Simulation summary

According to r2SCAN+rVV10//rev-vdW-DF2, the elementary step SiI2OCH(CH3)2* → SiIOCH(CH3)2* + I* at the Si/Ti-terminated (0001) surface of Ti5Si3 (remark: not checked against measurements; run without spin, with rev-vdW-DF2's change with spin added; the program warned about an electronic state) has a reaction energy (each species adsorbed separately) of -1.41 eV. According to RPBE//r2SCAN+rVV10, the reaction O-Ni(acac)* + H2O → O-Ni(OH)* + Hacac (co-reactant's ligand exchange; following O-H* + Ni(acac)2 → O-Ni(acac)* + Hacac; the grafted Ni is bonded to one O and one OH of the surface) on silanol-terminated SiO2(101) in the α-cristobalite structure, α_OH = 4.9 OH/nm² (single silanols only) (lateral cell area of 1.63 nm²) (remark: not checked against measurements; its electronic state is in doubt) has a reaction energy (from the separated reactants to the adsorbed products, before desorption) of 0.94 eV and a desorption energy of the gaseous product of 0.19 eV. At the RPBE//rev-vdW-DF2 level, the dissociation of adsorbed MoO2 into adsorbed MoO and O on C-precovered Mo(110) (7.1 C atoms per nm²) (lateral cell area: 1.12 nm²) (remark: this method puts whole depositions too far uphill; the surface itself rearranges; the layer rearranges into a higher form than its reference, and a lower one may exist; the layer rearranges into a lower form than its reference; the layer has a lower arrangement that the search missed; the search may have missed a lower arrangement of the layer; may include a further rebuilding of the surface) shows a reaction energy (each species adsorbed separately) of -0.55 eV. According to optB88-vdW//rev-vdW-DF2, the reaction Hf(HN(CH3)2)(N(CH3)2)2(NH2)(Cp)* → Hf(N(CH3)2)2(NH2)(Cp)* + HN(CH3)2* on Hf/N-terminated HfN(100) (remark: this method puts whole depositions too far uphill) has a reaction energy (each species adsorbed separately) of -0.90 eV. According to rev-vdW-DF2, the reaction CHNH2* → NH2* + CH* on Al-terminated Ni2Al3(10-11) (remark: not checked against measurements) has a reaction energy (each species adsorbed separately) of -2.05 eV. According to rev-vdW-DF2, the decomposition of surface Al(acac)(CH3) to Al(acac)* and adsorbed CH3 on Pt(111) (acac: acetylacetonate) (remark: this method puts whole depositions too far uphill) has a reaction energy (each species adsorbed separately) of -0.32 eV. According to ωB97M-V//r2SCAN+rVV10, the etch step HBr(g) → Br (on 1 Y) + H (on 1 O) (HBr splitting its H-Br bond, starting over Y and O) on hydroxylated bixbyite Y2O3(111), with 3.1 bridging OH per nm² (A = 1.94 nm² per surface cell) (remark: not checked against measurements) has a reaction energy (from the separated reactants to the product) of -2.44 eV. At the PBE0-D3(BJ) on r2SCAN+rVV10 geometries level, the reaction La-O + H2 → La-H + H-O of one molecule with one La-O bond in LaAlO3 glass (lowest among the bonds of this kind examined) (remark: the same calculation in r2SCAN+rVV10 missed its lab check on reaction energies; a learned potential made the glass; the search is unsure in glasses with a metal; the attacked bond doesn't fully break) shows a reaction energy (from the free gas and the empty glass, negative if favourable) of -0.43 eV. At the RPBE//r2SCAN+rVV10 level, the etch step (*Si)GeF3 + *Ge-F → *Si + *Ge + GeF4(g) (GeF4 leaving, with a neighbour's F; once the site has reacted with 2 F2) on (100)-oriented Si0.5Ge0.5 with a 2×1 surface whose dimer atoms each carry one F (at the Ge that starts bonded to F at 1.70, F at 1.76, F at 1.76, F at 2.27 and Si at 2.37 Å, whose 2.37 Å bond breaks, 1.22 nm² cell) (remark: r2SCAN+rVV10 missed its lab check on desorption; may include the relief of strain in an etched pit; one random arrangement of the alloy) shows a reaction energy (to the separated products) of 0.06 eV and a desorption energy of the gaseous product of -0.31 eV. At the optB88-vdW//rev-vdW-DF2 level, the transfer of one phosphorus atom from adsorbed Mo(NH3)P(PF3)4 to the Mo/N-terminated β-Mo2N(001) surface to leave adsorbed Mo(NH3)(PF3)4 (remark: this method puts whole depositions too far uphill) shows a reaction energy (each species adsorbed separately) of -0.14 eV. At the RPBE//rev-vdW-DF2 level, the reaction CH2C(O)CHC(CH)O* → CH2C(O)CHC(C)O* + H* on Rh(100) (remark: not checked against measurements) shows a reaction energy (each species adsorbed separately) of -0.20 eV. According to optB88-vdW//rev-vdW-DF2, SiH2I2* → SiHI2* + H* on CoSi2(111), Si-terminated, 1.8 PF3 nm⁻² precoverage (lateral cell area: 1.12 nm²) (remark: not checked against measurements) has a reaction energy (each species adsorbed separately) of -0.79 eV. According to RPBE//rev-vdW-DF2, the reaction SiH3CH3* → CH3* + SiH3* on Si-terminated tetragonal MoSi2(112) precovered with 5.6 I per nm² (1.24 nm² cell) (remark: not checked against measurements; the surface itself rearranges; the search may have missed a lower arrangement of the layer) has a reaction energy (each species adsorbed separately) of 1.41 eV. At the rev-vdW-DF2 level, the bimolecular surface reaction of Al(CH3)3Cl and NiCl adsorbates to Al(CH3)2Cl and Ni(CH3)Cl adsorbates on the (111) face of nickel (remark: this method puts whole depositions too far uphill; a bond is so stretched that an adsorbate may be little more than its pieces; a pose with a barely broken bond is lower) shows a reaction energy (each species adsorbed separately) of -0.47 eV. According to optB88-vdW//rev-vdW-DF2, the reaction Cu(vtms)* → Cu* + vtms* on Cu(111) (vtms: vinyltrimethylsilane, SiC5H12) (remark: this method puts whole depositions too far uphill) has a reaction energy (each species adsorbed separately) of 0.73 eV. At the optB88-vdW//rev-vdW-DF2 level, the reaction Al(hfac)* → Al* + hfac* on Al-terminated θ-CuAl2(001) precovered with 8.2 F per nm² (1.83 nm² cell, hfac: hexafluoroacetylacetonate) (remark: this method puts whole depositions too far uphill; the surface itself rearranges; the layer rearranges into a lower form than its reference; an adsorbed state may be short-lived; may include a further rebuilding of the surface) shows a reaction energy (each species adsorbed separately) of 0.01 eV.